Simulation summary

r2SCAN+rVV10 run on WTa3S7Se [Cm, #8], N dopant on a S site (NS) (site 6 of 7), sublattice concentration 1/21 finished: average DOS within approximately ±0.4 eV of the Fermi level = 0.434 states/eV per atom
r2SCAN run on Hf2Sn2PtSe10, As substituting for Se (site 3 of 10) in a sheet, 10% As finished: WF = 5.78 eV
PBEsol+U run on ZnBeTe2 [Pna21, #33], (0 1 0)-oriented surface, d_slab = 8.2 Å finished: ionisation energy = 5.53 eV
r2SCAN run on ZnAgYLa [P4mm, #99], neutral native Ag interstitial (Ag_i), 32-atom supercell finished: average DOS within approximately ±0.4 eV of the Fermi level = 0.800 states/eV per atom
HSE06 run on TlNa2PS4 [I-42m, #121], (1 0 0)-oriented surface, d_slab = 14.1 Å finished: ionisation energy = 6.30 eV
PBEsol run on Pb7BaSi4O16 [Pm, #6] finished: average volume per atom = 15.2 Å^3/atom
r2SCAN run on BiTlRbCs [Imm2, #44], (0 1 0)-oriented surface, d_slab = 15.7 Å finished: conduction band minimum below the vacuum level = 1.99 eV
MS1 run on SnCdNa2S4 [I-4, #82], Ca dopant on a Na site (CaNa) (site 2 of 2), sublattice concentration 1/8 (remark: doubtful: it includes the strain energy of another functional's geometry) finished: energy of substitution = -0.50 eV
LDA run on Ga2Fe3 [R-3m, #166], (11-20)-oriented surface, d_slab = 8.1 Å finished: WF = 5.02 eV
HSE06 run on NiIr2La2 [Immm, #71], (1 0 0)-oriented surface, d_slab = 6.4 Å finished: average DOS within approximately ±0.2 eV of the Fermi level = 0.713 states/eV per atom
optPBE-vdW run on CuGeO3, Li dopant on a Cu site (LiCu) in a sheet, sublattice concentration 1/6 finished: total spin moment per cell = 4 μ_B, maximum spin magnetic moment on a single atom = 0.587 μ_B
r2SCAN run on NbTa4Ti2 [P-1, #2], (0 1 0)-oriented surface, d_slab = 12.2 Å finished: WF = 4.04 eV